When orthorhombic La5RhGa2 in Pbam, #55 is calculated with r2SCAN, the energy of formation is -0.59 eV/atom.

When CaSnSiS4 in P21/m is calculated with r2SCAN+rVV10, the energy of formation is -1.15 eV/atom.

When tetragonal SrMgSn3 in I-4m2, #119 is calculated with r2SCAN, the energy of formation is -0.34 eV/atom.

We ran r2SCAN+U on monoclinic RaMn(AsO4)2 in C2/m, #12 and found that its energy of formation is -1.95 eV/atom.

When monoclinic BaAg2SiTe2Se2 in C2, #5 is calculated with r2SCAN+rVV10, the energy of formation is -0.75 eV/atom.

We ran r2SCAN on Pd6Pt2Cu in C2/m and found that its energy of formation is 0.01 eV/atom.

We ran r2SCAN on cubic YMgZn2 in Fm-3m, #225 and found that its energy of formation is -0.36 eV/atom.

When LaYMo2O8 in I-4 is calculated with r2SCAN+U, the energy of formation is -2.86 eV/atom.

We ran r2SCAN on rhombohedral Rh3PdPt3 in R-3, #148 and found that its energy of formation is -0.01 eV/atom.

We ran r2SCAN+rVV10 on rhombohedral RbTl2TmCl6 in R-3, #148 and found that its energy of formation is -2.04 eV/atom.

We ran r2SCAN+U on CsSrTiF6 in Imma and found that its energy of formation is -3.75 eV/atom.

We ran r2SCAN on tetragonal Zr8Sb in I4/mmm, #139 and found that its energy of formation is -0.19 eV/atom.

When monoclinic Cs2SiB4S9 in C2, #5 is calculated with r2SCAN+rVV10, the energy of formation is -0.85 eV/atom.

We ran r2SCAN on monoclinic LaPr2NdN4 in P2/m, #10 and found that its energy of formation is -1.52 eV/atom.

When Mg4Ag3Ga5 in P-1 is calculated with r2SCAN, the energy of formation is -0.08 eV/atom.

When orthorhombic Sr2Mg3 in Fdd2, #43 is calculated with r2SCAN, the energy of formation is -0.03 eV/atom.

We ran r2SCAN on tetragonal Ta4Cr3Mn in P4/mmm, #123 and found that its energy of formation is 0.03 eV/atom.

We ran r2SCAN on orthorhombic Sc4GaTe in Pnma, #62 and found that its energy of formation is -0.73 eV/atom.

When Ca4PtCu3 in Pmm2 is calculated with r2SCAN, the energy of formation is -0.36 eV/atom.

When triclinic C12H38CuO14S8 in P-1, #2 is calculated with r2SCAN+rVV10, the energy of formation is -0.48 eV/atom.

When orthorhombic Nb2Pd8Ga in Immm, #71 is calculated with r2SCAN, the energy of formation is -0.41 eV/atom.

When Ba2MgZn4Si3 in P-4m2 is calculated with r2SCAN, the energy of formation is -0.30 eV/atom.

When monoclinic RbMgAsS3 in P21/m, #11 is calculated with r2SCAN+rVV10, the energy of formation is -0.97 eV/atom.

We ran r2SCAN+U on Sr4Ti3VO12 in I4/mmm and found that its energy of formation is -3.33 eV/atom.

We ran r2SCAN on hexagonal BaPd3Ga2 in P6/mmm, #191 and found that its energy of formation is -0.77 eV/atom.

When tetragonal Mg2In2Bi in P4/mbm, #127 is calculated with r2SCAN+rVV10, the energy of formation is -0.04 eV/atom.

When trigonal BiTiSbO6 in P312, #149 is calculated with r2SCAN, the energy of formation is -2.09 eV/atom.

We ran r2SCAN on orthorhombic La2FePtSi4 in Amm2, #38 and found that its energy of formation is -0.81 eV/atom.

When monoclinic AuZnGa2 in P21/m, #11 is calculated with r2SCAN, the energy of formation is -0.10 eV/atom.

When monoclinic Sc6ZnP2Se3 in C2/m, #12 is calculated with r2SCAN, the energy of formation is -1.55 eV/atom.

When trigonal YScUO6 in P-31c, #163 is calculated with r2SCAN, the energy of formation is -3.60 eV/atom.

When LaCo in P63/mmc is calculated with r2SCAN, the energy of formation is -0.07 eV/atom.